## monoclinic RuZr₅ (C2/m, #12)
PBEsol results
elastic Debye temperature θ_D: 304.1 K

## monoclinic Mg₂SeS₅ (C2/c, #15)
PET-OMat-S (machine-learned potential) results
elastic Debye temperature θ_D: 333.7 K

## rhombohedral Rh₂BaSb (R3̄m, #166)
PBEsol results
elastic Debye temperature θ_D: 209.1 K

## NiSn6Bi (C2/m)
PBEsol results
elastic Debye temperature θ_D: 135.3 K

## monoclinic In₅Pt (P2₁/m, #11)
PBEsol results
elastic Debye temperature θ_D: 158.8 K

## trigonal PtNiSr₆ (P312, #149)
r2SCAN results
elastic Debye temperature θ_D: 165.1 K

## tetragonal GaRuZrSc (P4mm, #99)
PBEsol results
elastic Debye temperature θ_D: 366.5 K

## orthorhombic RhHfSi (Pnma, #62)
PBEsol results
elastic Debye temperature θ_D: 414.2 K